a-In–Ga–Zn–O with cation ratio In:Ga:Zn = 2:1:3, O vacancy (charge +1; the missing O was bonded to 1 In and 2 Zn; nearest metals In at 1.4 Å, Zn at 2.5 Å, Zn at 2.8 Å, In at 3.0 Å and Zn at 3.2 Å)
functional: HSE06 on r2SCAN geometries
remark: not checked against measurements; a learned potential made the glass; this form is never the stable one in HSE06
standard deviation of the whole ESR pattern from In, Ga and H hyperfine splittings: 433.0 mT
standard deviation of the whole ESR pattern from In, Ga and H hyperfine splittings (without the nucleus that adds most): 6.5 mT
participation ratio of the spin (as a share of a cell of about 160 atoms): 0.032

amorphous InGaZnO4 cooled from the melt at 3 K/ps, O vacancy (charge +1; the missing O was bonded to 2 Ga and 2 Zn; nearest metals Ga at 1.8 Å, Zn at 2.0 Å, Zn at 2.3 Å, Ga at 2.4 Å and Ga at 3.6 Å)
functional: HSE06 on r2SCAN geometries
remark: not checked against measurements; a learned potential made the glass; this form is never the stable one in HSE06
standard deviation of the whole ESR pattern from In, Ga and H hyperfine splittings: 54.3 mT
standard deviation of the whole ESR pattern from In, Ga and H hyperfine splittings (without the nucleus that adds most): 5.1 mT
participation ratio of the spin (as a share of a cell of about 170 atoms): 0.043

amorphous Ga-Zn mixed oxide with a molar Ga-to-Zn ratio of 1:1, interstitial H (charge 0; with a neutral H atom or a hole on O)
functional: LAK on r2SCAN geometries
remark: not checked against measurements; a learned potential made the glass; such forms are almost never the stable ones; some sites aren't minima in HSE06; some sites ionize in HSE06
standard deviation of the whole ESR pattern from In, Ga and H hyperfine splittings (mean over 8 sites): 14.3 mT
standard deviation of the whole ESR pattern from In, Ga and H hyperfine splittings (lowest of 8 sites): 12.5 mT
standard deviation of the whole ESR pattern from In, Ga and H hyperfine splittings (highest of 8 sites): 19.4 mT
scatter (1σ) of the standard deviation of the whole ESR pattern from In, Ga and H hyperfine splittings (over 8 sites): 2.4 mT

amorphous In-Zn mixed oxide with a molar In-to-Zn ratio of 1:1, interstitial H (charge 0; with a neutral H atom or a hole on O)
functional: LAK on r2SCAN geometries
remark: not checked against measurements; a learned potential made the glass; such forms are almost never the stable ones; most sites ionize in HSE06
standard deviation of the whole ESR pattern from In, Ga and H hyperfine splittings (mean over 10 sites): 16.9 mT
standard deviation of the whole ESR pattern from In, Ga and H hyperfine splittings (lowest of 10 sites): 13.2 mT
standard deviation of the whole ESR pattern from In, Ga and H hyperfine splittings (highest of 10 sites): 23.9 mT
scatter (1σ) of the standard deviation of the whole ESR pattern from In, Ga and H hyperfine splittings (over 10 sites): 3.5 mT

amorphous In-Zn mixed oxide with a molar In-to-Zn ratio of 1:3, O vacancy (charge +1)
functional: HSE06 on r2SCAN geometries
remark: not checked against measurements; a learned potential made the glass; such forms are almost never the stable ones; most sites may ionize in a larger cell; some sites ionize in HSE06
standard deviation of the whole ESR pattern from In, Ga and H hyperfine splittings (mean over 16 sites): 150.8 mT
standard deviation of the whole ESR pattern from In, Ga and H hyperfine splittings (lowest of 16 sites): 10.9 mT
standard deviation of the whole ESR pattern from In, Ga and H hyperfine splittings (highest of 16 sites): 450.7 mT
scatter (1σ) of the standard deviation of the whole ESR pattern from In, Ga and H hyperfine splittings (over 16 sites): 163.6 mT

amorphous Ga-Zn mixed oxide with a molar Ga-to-Zn ratio of 1:5, interstitial H (charge 0; as H on metal; nearest metals Zn at 1.8 Å, Zn at 1.8 Å, Zn at 2.7 Å, Zn at 2.9 Å and Zn at 2.9 Å)
functional: r²SCAN
remark: not checked against measurements; a learned potential made the glass; this form is never the stable one in HSE06
standard deviation of the whole ESR pattern from In, Ga and H hyperfine splittings: 12.0 mT
standard deviation of the whole ESR pattern from In, Ga and H hyperfine splittings (without the nucleus that adds most): 0.4 mT
participation ratio of the spin (as a share of a cell of about 150 atoms): 0.066

a-In–Ga–Zn–O with cation ratio In:Ga:Zn = 2:1:2, O vacancy (charge +1)
functional: LAK on r2SCAN geometries
remark: not checked against measurements; a learned potential made the glass; such forms are almost never the stable ones; some sites may ionize in a larger cell; some sites aren't minima in HSE06
standard deviation of the whole ESR pattern from In, Ga and H hyperfine splittings (mean over 24 sites): 139.4 mT
standard deviation of the whole ESR pattern from In, Ga and H hyperfine splittings (lowest of 24 sites): 17.5 mT
standard deviation of the whole ESR pattern from In, Ga and H hyperfine splittings (highest of 24 sites): 492.8 mT
scatter (1σ) of the standard deviation of the whole ESR pattern from In, Ga and H hyperfine splittings (over 24 sites): 140.6 mT

amorphous Ga2O3, O vacancy (charge +1; the missing O was bonded to 3 Ga; nearest metals Ga at 1.9 Å, Ga at 2.2 Å, Ga at 2.6 Å, Ga at 2.7 Å and Ga at 2.9 Å)
functional: HSE06 on r2SCAN geometries
remark: not checked against measurements; a learned potential made the glass; this form is never the stable one in HSE06
standard deviation of the whole ESR pattern from In, Ga and H hyperfine splittings: 120.0 mT
standard deviation of the whole ESR pattern from In, Ga and H hyperfine splittings (without the nucleus that adds most): 6.1 mT
participation ratio of the spin (as a share of a cell of about 180 atoms): 0.023

a-In–Ga–Zn–O with cation ratio In:Ga:Zn = 2:3:1, O vacancy (charge +1; the missing O was bonded to 1 In and 2 Ga; nearest metals Ga at 1.9 Å, In at 2.6 Å, Ga at 2.8 Å, In at 3.2 Å and Ga at 3.5 Å)
functional: HSE06 on r2SCAN geometries
remark: not checked against measurements; a learned potential made the glass; it may ionize in a larger cell; this form is never the stable one in HSE06
standard deviation of the whole ESR pattern from In, Ga and H hyperfine splittings: 93.6 mT
standard deviation of the whole ESR pattern from In, Ga and H hyperfine splittings (without the nucleus that adds most): 47.5 mT
participation ratio of the spin (as a share of a cell of about 170 atoms): 0.042

amorphous In-Ga-Zn oxide (In:Ga:Zn = 1:3:6), O vacancy holding one H (charge 0; as H on metal; the missing O was bonded to 1 Ga and 3 Zn; nearest metals Zn at 1.5 Å, Ga at 2.1 Å, Zn at 2.6 Å, Zn at 3.1 Å and Ga at 3.2 Å)
functional: LAK on r2SCAN geometries
remark: not checked against measurements; a learned potential made the glass; this form is never the stable one in HSE06
standard deviation of the whole ESR pattern from In, Ga and H hyperfine splittings: 65.0 mT
standard deviation of the whole ESR pattern from In, Ga and H hyperfine splittings (without the nucleus that adds most): 41.6 mT
participation ratio of the spin (as a share of a cell of about 150 atoms): 0.053

amorphous Ga-Zn mixed oxide with a molar Ga-to-Zn ratio of 5:1, O vacancy (charge +1; the missing O was bonded to 1 Ga and 2 Zn; nearest metals Ga at 1.9 Å, Zn at 2.3 Å, Zn at 2.5 Å, Ga at 3.3 Å and Ga at 3.5 Å)
functional: r²SCAN
remark: not checked against measurements; a learned potential made the glass; this form is never the stable one in HSE06
standard deviation of the whole ESR pattern from In, Ga and H hyperfine splittings: 97.6 mT
standard deviation of the whole ESR pattern from In, Ga and H hyperfine splittings (without the nucleus that adds most): 4.2 mT
participation ratio of the spin (as a share of a cell of about 170 atoms): 0.026

amorphous Ga-Zn mixed oxide with a molar Ga-to-Zn ratio of 1:2, O vacancy (charge +1; the missing O was bonded to 2 Ga and 1 Zn; nearest metals Zn at 1.8 Å, Ga at 1.9 Å, Ga at 2.3 Å, Zn at 2.8 Å and Ga at 3.4 Å)
functional: r²SCAN
remark: not checked against measurements; a learned potential made the glass; it may ionize in a larger cell; this form is never the stable one in HSE06
standard deviation of the whole ESR pattern from In, Ga and H hyperfine splittings: 57.2 mT
standard deviation of the whole ESR pattern from In, Ga and H hyperfine splittings (without the nucleus that adds most): 4.2 mT
participation ratio of the spin (as a share of a cell of about 160 atoms): 0.056

amorphous In-Ga mixed oxide with a molar In-to-Ga ratio of 1:1, interstitial H (charge 0; as H on metal; nearest metals Ga at 1.9 Å, Ga at 2.5 Å, In at 2.7 Å, Ga at 2.7 Å and In at 2.7 Å)
functional: LAK on r2SCAN geometries
remark: not checked against measurements; a learned potential made the glass; this form is never the stable one in HSE06
standard deviation of the whole ESR pattern from In, Ga and H hyperfine splittings: 25.3 mT
standard deviation of the whole ESR pattern from In, Ga and H hyperfine splittings (without the nucleus that adds most): 14.9 mT
participation ratio of the spin (as a share of a cell of about 180 atoms): 0.024

a-In–Ga–Zn–O with cation ratio In:Ga:Zn = 1:3:2, interstitial H (charge 0; as H on metal; nearest metals Zn at 1.9 Å, In at 2.2 Å, Ga at 2.2 Å, Ga at 3.1 Å and Ga at 3.3 Å)
functional: HSE06 on r2SCAN geometries
remark: not checked against measurements; a learned potential made the glass; the structure isn't a minimum in HSE06; this form is never the stable one in HSE06
standard deviation of the whole ESR pattern from In, Ga and H hyperfine splittings: 30.7 mT
standard deviation of the whole ESR pattern from In, Ga and H hyperfine splittings (without the nucleus that adds most): 19.6 mT
participation ratio of the spin (as a share of a cell of about 170 atoms): 0.027

a-In–Ga–Zn–O with cation ratio In:Ga:Zn = 1:4:1, O vacancy holding two H (charge +1; as H2; the missing O was bonded to 1 In and 2 Ga; nearest metals Ga at 2.1 Å, In at 2.5 Å, Ga at 2.6 Å, Ga at 2.9 Å and Ga at 3.4 Å)
functional: HSE06 on r2SCAN geometries
remark: not checked against measurements; a learned potential made the glass; this form is never the stable one in HSE06
standard deviation of the whole ESR pattern from In, Ga and H hyperfine splittings: 62.8 mT
standard deviation of the whole ESR pattern from In, Ga and H hyperfine splittings (without the nucleus that adds most): 25.4 mT
participation ratio of the spin (as a share of a cell of about 170 atoms): 0.040

amorphous In-Ga mixed oxide with a molar In-to-Ga ratio of 3:1, O vacancy (charge +1; the missing O was bonded to 3 In and 1 Ga; nearest metals Ga at 1.7 Å, In at 1.9 Å, In at 2.4 Å, In at 3.2 Å and Ga at 3.4 Å)
functional: LAK on r2SCAN geometries
remark: not checked against measurements; a learned potential made the glass; it may ionize in a larger cell; this form is never the stable one in HSE06
standard deviation of the whole ESR pattern from In, Ga and H hyperfine splittings: 288.3 mT
standard deviation of the whole ESR pattern from In, Ga and H hyperfine splittings (without the nucleus that adds most): 44.4 mT
participation ratio of the spin (as a share of a cell of about 180 atoms): 0.054

a-In–Ga–Zn–O with cation ratio In:Ga:Zn = 4:2:3, O vacancy (charge +1; the missing O was bonded to 1 In and 2 Ga; nearest metals Ga at 1.8 Å, In at 1.9 Å, Ga at 2.9 Å, In at 3.0 Å and Zn at 3.3 Å)
functional: HSE06 on r2SCAN geometries
remark: not checked against measurements; a learned potential made the glass; this form is never the stable one in HSE06
standard deviation of the whole ESR pattern from In, Ga and H hyperfine splittings: 306.1 mT
standard deviation of the whole ESR pattern from In, Ga and H hyperfine splittings (without the nucleus that adds most): 27.6 mT
participation ratio of the spin (as a share of a cell of about 170 atoms): 0.045

a-In–Ga–Zn–O with cation ratio In:Ga:Zn = 3:1:2, O vacancy holding two H (charge +1; as two H on metals; the missing O was bonded to 2 In, 1 Ga and 1 Zn; nearest metals In at 2.1 Å, In at 2.1 Å, Ga at 2.3 Å, Zn at 2.8 Å and Ga at 3.3 Å)
functional: r²SCAN
remark: not checked against measurements; a learned potential made the glass; this form is never the stable one in HSE06
standard deviation of the whole ESR pattern from In, Ga and H hyperfine splittings: 17.0 mT
standard deviation of the whole ESR pattern from In, Ga and H hyperfine splittings (without the nucleus that adds most): 8.4 mT
participation ratio of the spin (as a share of a cell of about 170 atoms): 0.041

amorphous In-Ga-Zn oxide (In:Ga:Zn = 4:1:1), O vacancy holding one H (charge 0; as H on metal; the missing O was bonded to 2 In, 1 Ga and 1 Zn; nearest metals Zn at 2.0 Å, In at 2.3 Å, In at 2.3 Å, Ga at 2.3 Å and Ga at 3.3 Å)
functional: LAK on r2SCAN geometries
remark: not checked against measurements; a learned potential made the glass; it may ionize in a larger cell; this form is never the stable one in HSE06
standard deviation of the whole ESR pattern from In, Ga and H hyperfine splittings: 106.7 mT
standard deviation of the whole ESR pattern from In, Ga and H hyperfine splittings (without the nucleus that adds most): 45.9 mT
participation ratio of the spin (as a share of a cell of about 170 atoms): 0.063

a-In–Ga–Zn–O with cation ratio In:Ga:Zn = 1:1:4, O vacancy holding two H (charge +1; as two H on metals; the missing O was bonded to 1 In and 3 Zn; nearest metals Zn at 1.8 Å, Zn at 1.9 Å, Zn at 2.1 Å, In at 2.6 Å and Ga at 3.2 Å)
functional: HSE06 on r2SCAN geometries
remark: not checked against measurements; a learned potential made the glass; this form is never the stable one in HSE06
standard deviation of the whole ESR pattern from In, Ga and H hyperfine splittings: 13.1 mT
standard deviation of the whole ESR pattern from In, Ga and H hyperfine splittings (without the nucleus that adds most): 6.2 mT
participation ratio of the spin (as a share of a cell of about 160 atoms): 0.051

amorphous In-Ga-Zn oxide (In:Ga:Zn = 5:1:3), O vacancy (charge +1; the missing O was bonded to 3 In and 1 Zn; nearest metals Zn at 1.8 Å, In at 2.2 Å, In at 2.3 Å, In at 2.5 Å and In at 3.6 Å)
functional: HSE06 on r2SCAN geometries
remark: not checked against measurements; a learned potential made the glass; it may ionize in a larger cell; this form is never the stable one in HSE06
standard deviation of the whole ESR pattern from In, Ga and H hyperfine splittings: 73.2 mT
standard deviation of the whole ESR pattern from In, Ga and H hyperfine splittings (without the nucleus that adds most): 22.0 mT
participation ratio of the spin (as a share of a cell of about 170 atoms): 0.065

amorphous In-Zn oxide (In:Zn = 1:5), O vacancy (charge +1; the missing O was bonded to 3 In; nearest metals In at 2.0 Å, In at 2.0 Å, In at 2.2 Å, Zn at 3.2 Å and Zn at 3.2 Å)
functional: r²SCAN
remark: not checked against measurements; a learned potential made the glass; it may ionize in a larger cell; this form is never the stable one in HSE06
standard deviation of the whole ESR pattern from In, Ga and H hyperfine splittings: 237.4 mT
standard deviation of the whole ESR pattern from In, Ga and H hyperfine splittings (without the nucleus that adds most): 47.9 mT
participation ratio of the spin (as a share of a cell of about 150 atoms): 0.087

amorphous In-Zn oxide (In:Zn = 1:2), interstitial H (charge 0; as H on metal; nearest metals Zn at 1.7 Å, In at 2.1 Å, In at 2.5 Å, Zn at 2.9 Å and Zn at 3.0 Å)
functional: r²SCAN
remark: not checked against measurements; a learned potential made the glass; the structure isn't a minimum in HSE06; this form is never the stable one in HSE06
standard deviation of the whole ESR pattern from In, Ga and H hyperfine splittings: 20.3 mT
standard deviation of the whole ESR pattern from In, Ga and H hyperfine splittings (without the nucleus that adds most): 14.5 mT
participation ratio of the spin (as a share of a cell of about 160 atoms): 0.058

amorphous Ga-Zn mixed oxide with a molar Ga-to-Zn ratio of 2:1, O vacancy (charge +1; the missing O was bonded to 2 Ga and 1 Zn; nearest metals Zn at 1.9 Å, Ga at 2.1 Å, Ga at 2.3 Å, Ga at 3.5 Å and Zn at 3.8 Å)
functional: HSE06 on r2SCAN geometries
remark: not checked against measurements; a learned potential made the glass; this form is never the stable one in HSE06
standard deviation of the whole ESR pattern from In, Ga and H hyperfine splittings: 62.3 mT
standard deviation of the whole ESR pattern from In, Ga and H hyperfine splittings (without the nucleus that adds most): 2.4 mT
participation ratio of the spin (as a share of a cell of about 170 atoms): 0.036

a-In–Ga–Zn–O with cation ratio In:Ga:Zn = 1:1:2, O vacancy (charge +1; the missing O was bonded to 1 In, 1 Ga and 2 Zn; nearest metals Zn at 1.8 Å, In at 2.0 Å, Zn at 2.3 Å, Ga at 2.5 Å and Zn at 3.2 Å)
functional: LAK on r2SCAN geometries
remark: not checked against measurements; a learned potential made the glass; it may ionize in a larger cell; this form is never the stable one in HSE06
standard deviation of the whole ESR pattern from In, Ga and H hyperfine splittings: 240.9 mT
standard deviation of the whole ESR pattern from In, Ga and H hyperfine splittings (without the nucleus that adds most): 15.9 mT
participation ratio of the spin (as a share of a cell of about 160 atoms): 0.070